{"compound": "a-InGaZnO₄ (low density, 4.75 g/cc)", "system": "O atom (neighbours Ga at 1.82 Å (which has 4 O), In at 2.10 Å (4 O), In at 2.23 Å (5 O); 3.16 Å from the defect) at an O vacancy (charge +2; the missing O was bonded to 1 In and 2 Zn; nearest metals In at 2.3 Å, Zn at 2.5 Å, Zn at 2.8 Å, Ga at 3.2 Å and Ga at 3.4 Å), smeared by 1 eV, energy axis anchored to the peak position measured for ZnO", "method": "LAK with a full core hole on r2SCAN geometries", "remark": "not checked against measurements; a learned potential made the glass", "peak cross-section of the O K-edge absorption (1st of 6 peaks) [Mb]": 0.30, "peak cross-section of the O K-edge absorption (2nd of 6 peaks) [Mb]": 0.70, "peak cross-section of the O K-edge absorption (3rd of 6 peaks) [Mb]": 0.77, "peak cross-section of the O K-edge absorption (4th of 6 peaks) [Mb]": 0.81, "peak cross-section of the O K-edge absorption (5th of 6 peaks) [Mb]": 0.50, "peak cross-section of the O K-edge absorption (6th of 6 peaks) [Mb]": 0.43}